{"compound": "CaSi2Tl2", "space_group": "P4mm", "system": "+1% biaxial strain in the (110) plane, other dimensions held", "method": "SevenNet-0 (machine-learned potential)", "total energy per atom referenced to zero strain [meV/atom]": 1.510, "average in-plane normal stress (+ tensile, − compressive) [GPa]": 0.795}